## (11-20)-oriented AlGaO3 surface (space group R-3, No. 148), 9.8 Å film
DFT (PBEsol) results
γ_surf: 1.81 J m-2

## (101)-oriented C16 CuAl2 surface, 5.6 Å film
r2SCAN meta-GGA results
γ_surf: 1.22 J m-2

## (100)-oriented Sn2CuAu surface (space group Pnnm, No. 58), 10.5 Å film
DFT (PBEsol) results
γ_surf: 1.13 J m-2

## (001)-oriented TiO2 surface (space group Pnma, No. 62), 18.1 Å film
Buckingham (force field) results
γ_surf: 0.74 J m-2
experiment: TiO2 (rutile, P42/mnm): mean surface energy 2.2 J/m² (calorimetry)

## LuYO3 (space group P3m1), (11-20) surface, 5.4 Å film
CHGNet 0.3.0 (machine-learned potential) results
γ_surf: 1.34 J m-2

## (111)-oriented antifluorite Mg2Si surface, 11.0 Å film
DFT (PBE) results
remark: doubtful: it includes the strain energy of another functional's geometry
γ_surf: 0.61 J m-2

## Sc2OSeTe (space group R3m), (11-20) surface, 3.7 Å film
r2SCAN meta-GGA results
remark: doubtful: it includes the strain energy of another functional's geometry
γ_surf: 0.42 J m-2

## (100)-oriented Al2GaAs3 surface (space group Imm2, No. 44), 6.1 Å film
DFT-LDA results
remark: doubtful: it includes the strain energy of another functional's geometry
γ_surf: 0.95 J m-2